DFT results

At the PBE0-D3(BJ)//ωB97X-D3(BJ) level, the gas-phase dissociative electron attachment e⁻ + BCl2(NHMe) → BCl(NHMe) + Cl⁻ (remark: not checked against measurements) shows a thermodynamic threshold (T = 0 K) of 1.59 eV. At the ωB97M-V//ωB97X-D3(BJ) level, dissociative electron attachment to gas-phase FeCl2(CO) yielding FeCl(CO)⁻ + Cl (remark: not checked against measurements; spin-contaminated) shows a thermodynamic threshold (T = 0 K) of 2.32 eV. According to B2GP-PLYP-D3(BJ)//ωB97X-D3(BJ), the gas-phase dissociative electron attachment e⁻ + Hdmpd → (CH3)2CCHCCH2⁻ + CH3 (parent molecule: 2,4-dimethyl-1,3-pentadiene) (remark: not checked against measurements) has a thermodynamic threshold (T = 0 K) of 3.10 eV. According to ωB97M-V//ωB97X-D3(BJ), the gas-phase DEA pathway of RhF2(OH) with RhF2⁻ as the ionic fragment and OH as the neutral fragment (remark: not checked against measurements) has a thermodynamic threshold (T = 0 K) of -0.69 eV.